Computed values

We ran v2-sregTM on the (1 1 0) facet of In3Ga2Te5 (indium gallium telluride) in No. 139 (9.1 Å thick) and found that its work function is 4.7 eV.
When the (1 1 0) facet of La5YAg4 intermetallic in No. 123 (7.9 Å thick) is calculated with DFT-HSE06, the work function is 2.8 eV.
We ran DFT-r2SCAN on the (1 0 0) facet of Y2Au2Bi intermetallic in No. 127 (3.9 Å thick) and found that its work function is 4.1 eV.
We ran HISS on a (110) thin film of Ti4MnIr intermetallic (≈8 Å thick, Ir → Pt substitution at the outermost Ir sites) and found that its work function is 4.3 eV.
We ran HSE06+D3(BJ) on a 2D sheet of Hf2Ti2Se5Te3 in No. 6 (2L) and found that its work function is 5.0 eV.
When the (11-20) facet of Sc2AsTe in No. 166 (13.8 Å thick) is calculated with DFT-PBEsol, the work function is 3.6 eV.
When the (1 0 0) facet of Hf3Si2 (hafnium silicide) in No. 127 (14.0 Å thick) is calculated with DFT-PBEsol, the work function is 3.9 eV.
We ran MGGAC on the (10-11) surface of MgZr2 in C2/m (8.2 Å film) and found that its work function is 3.8 eV.
We ran HISS on the (0 0 1) facet of Sc3Mo4 intermetallic in No. 139 (12.6 Å thick) and found that its work function is 2.9 eV.
We ran HSE12 on the (0 0 1) facet of Au5Zn2 intermetallic in No. 15 (3.7 Å thick) and found that its work function is 4.4 eV.
We ran DFT-PBEsol on the (100) surface of Ti2NiAl in I4/mmm (10.3 Å film) and found that its work function is 4.2 eV.
We ran DFT-r2SCAN on the (11-20) facet of YSc2N (yttrium scandium nitride) in No. 166 (6.5 Å thick) and found that its work function is 3.1 eV.
We ran DFT-r2SCAN on the (001) surface of ScZr4N4 in I4/m (4.5 Å film) and found that its work function is 2.5 eV.
When a (001) thin film of Cr2TeO6 (≈9 Å thick, O → Se substitution at the outermost O sites) is calculated with DFT (LDA), the work function is 4.9 eV.
We ran DFT-r2SCAN on the (0 0 1) facet of ZrBi intermetallic in No. 129 (18.8 Å thick) and found that its work function is 4.4 eV.
When the (0 1 0) facet of HfIrAl2 intermetallic in No. 63 (14.3 Å thick) is calculated with DFT-HSE06, the work function is 3.6 eV.